First-principles data

formula  space group  functional  result
Tl2Mn2O7  Fd-3m  HSE  theoretical lowest direct bandgap 1.89 eV; calculated density 8.75 g/cm3
rubidium bismuth hydride Rb2BiH  Cmcm, No. 63  r²SCAN  theoretical lowest direct bandgap 0.99 eV